DFT results

r2SCAN+rVV10 predicts that tetrakis(tert-butoxo)hafnium adsorbed on a full inhibitor layer of butylphosphonic acid (bound by BuPO3H2 + OH* → PC4H10O3* + H2O; 3.4 per nm²), less one molecule per cell, on amorphous SiO2 with 4.1 OH/nm² (supercell area of 1.45 nm²) (remark: one patch of a glass that a learned potential made; the slab has a lower form) has a d_min(O_molecule–H_surface) of 2.25 angstrom, a nearest-neighbour distance from the molecule's Hf to inhibitor O of 2.35 angstrom, a height of the precursor's Hf relative to the undisturbed layer's topmost non-H atom of -2.7 angstrom and a net Bader charge of the adsorbed molecule of 0.02 e. r2SCAN+rVV10 predicts that H2O adsorbed on a full inhibitor layer of acetylacetone (enol) (bound by Hacac + OH* → C5H7O2* + H2O; 3.6 per nm²) on amorphous Al2O3 with 7.2 OH/nm² (supercell area of 1.11 nm²) (remark: one patch of a glass that a learned potential made; the slab has a lower form) has a d_min(O_molecule–H_surface) of 1.71 angstrom, a d_min(H_molecule–O_surface) of 1.73 angstrom and a net Bader charge of the adsorbed molecule of 0.00 e.